[PBEsol+DMFT] LuNbS4 (C2/c): largest screened d-shell local moment in the paramagnetic phase = 0.037 Bohr magnetons, maximum equal-time d-shell moment = 1.632 Bohr magnetons
[PBEsol+DMFT] Ni2Si (P-62m): largest screened d-shell local moment in the paramagnetic phase = 0.035 Bohr magnetons, maximum equal-time d-shell moment = 0.976 Bohr magnetons, quasiparticle mass enhancement = 1.233
[PBEsol+DMFT] TiVTaS6 (P3m1): largest screened d-shell local moment in the paramagnetic phase = 0.795 Bohr magnetons, maximum equal-time d-shell moment = 1.940 Bohr magnetons, quasiparticle mass enhancement = 1.600
[PBEsol+DMFT] Mn2PdGe (P4/mmm): largest screened d-shell local moment in the paramagnetic phase = 3.575 Bohr magnetons, maximum equal-time d-shell moment = 3.718 Bohr magnetons
[PBEsol+DMFT] CoNZn3 (P4/mmm), uniaxial strain ε = -1% along [001]: largest screened d-shell local moment in the paramagnetic phase = 0.373 Bohr magnetons, maximum equal-time d-shell moment = 1.450 Bohr magnetons, quasiparticle mass enhancement = 1.539
[PBEsol+DMFT] ruthenium monosilicide (Pnma): largest screened d-shell local moment in the paramagnetic phase = 0.117 Bohr magnetons, maximum equal-time d-shell moment = 1.436 Bohr magnetons, quasiparticle mass enhancement = 1.148
[PBEsol+DMFT] Pt2Mo-type MoNi2: largest screened d-shell local moment in the paramagnetic phase = 0.086 Bohr magnetons, maximum equal-time d-shell moment = 1.776 Bohr magnetons, quasiparticle mass enhancement = 1.299
[PBEsol+DMFT] Nb2Ga (I4/mmm): largest screened d-shell local moment in the paramagnetic phase = 0.146 Bohr magnetons, maximum equal-time d-shell moment = 1.742 Bohr magnetons, quasiparticle mass enhancement = 1.122
[PBEsol+DMFT] CCrFe2Sn (P4/mmm), uniaxial strain ε = +1.5% along [001]: largest screened d-shell local moment in the paramagnetic phase = 1.273 Bohr magnetons, maximum equal-time d-shell moment = 2.335 Bohr magnetons, quasiparticle mass enhancement = 3.272
[PBEsol+DMFT] LiCo2GaS4 (I-42m): largest screened d-shell local moment in the paramagnetic phase = 2.820 Bohr magnetons, maximum equal-time d-shell moment = 2.858 Bohr magnetons
[PBEsol+DMFT] L12 Pd3V: largest screened d-shell local moment in the paramagnetic phase = 1.721 Bohr magnetons, maximum equal-time d-shell moment = 2.438 Bohr magnetons, quasiparticle mass enhancement = 2.579
[PBEsol+DMFT] CoCuPtTi (F-43m): largest screened d-shell local moment in the paramagnetic phase = 0.268 Bohr magnetons, maximum equal-time d-shell moment = 1.578 Bohr magnetons, quasiparticle mass enhancement = 1.407
[PBEsol+DMFT] Ni2GaAl (Fm-3m): largest screened d-shell local moment in the paramagnetic phase = 0.043 Bohr magnetons, maximum equal-time d-shell moment = 0.941 Bohr magnetons, quasiparticle mass enhancement = 1.174
[PBEsol+DMFT] Br2ClNbO (C2): largest screened d-shell local moment in the paramagnetic phase = 0.052 Bohr magnetons, maximum equal-time d-shell moment = 1.500 Bohr magnetons
[PBEsol+DMFT] VZn2 (P6/mmm) (remark: not the ground state): largest screened d-shell local moment in the paramagnetic phase = 2.312 Bohr magnetons, maximum equal-time d-shell moment = 2.893 Bohr magnetons
[PBEsol+DMFT] Heusler Co2FeSn (Fm-3m): largest screened d-shell local moment in the paramagnetic phase = 2.643 Bohr magnetons, maximum equal-time d-shell moment = 2.810 Bohr magnetons
[PBEsol+DMFT] InRu2Y3 (P4/mmm): largest screened d-shell local moment in the paramagnetic phase = 0.061 Bohr magnetons, maximum equal-time d-shell moment = 1.456 Bohr magnetons, quasiparticle mass enhancement = 1.069
[PBEsol+DMFT] Ru3W (P6_3/mmc): largest screened d-shell local moment in the paramagnetic phase = 0.116 Bohr magnetons, maximum equal-time d-shell moment = 1.546 Bohr magnetons, quasiparticle mass enhancement = 1.144
[PBEsol+DMFT] NbMo2Al9 (Fmmm): largest screened d-shell local moment in the paramagnetic phase = 0.262 Bohr magnetons, maximum equal-time d-shell moment = 1.741 Bohr magnetons, quasiparticle mass enhancement = 1.170
[PBEsol+DMFT] ZrMoN (P4/nmm), -0.5% uniaxial strain along [110]: largest screened d-shell local moment in the paramagnetic phase = 0.111 Bohr magnetons, maximum equal-time d-shell moment = 1.736 Bohr magnetons, quasiparticle mass enhancement = 1.075
[PBEsol+DMFT] Al2Co6InZr3 (Immm): largest screened d-shell local moment in the paramagnetic phase = 0.452 Bohr magnetons, maximum equal-time d-shell moment = 1.454 Bohr magnetons, quasiparticle mass enhancement = 1.868
[PBEsol+DMFT] IrRhTaZn (I-4m2), uniaxial strain ε = +0.75% along [001]: largest screened d-shell local moment in the paramagnetic phase = 0.022 Bohr magnetons, maximum equal-time d-shell moment = 1.188 Bohr magnetons, quasiparticle mass enhancement = 1.029
[PBEsol+DMFT] NNbO2Sr (I4cm): largest screened d-shell local moment in the paramagnetic phase = 0.022 Bohr magnetons, maximum equal-time d-shell moment = 1.454 Bohr magnetons
[PBEsol+DMFT] FeTi (Cmmm), in the MnFe lattice: largest screened d-shell local moment in the paramagnetic phase = 0.467 Bohr magnetons, maximum equal-time d-shell moment = 1.740 Bohr magnetons, quasiparticle mass enhancement = 1.458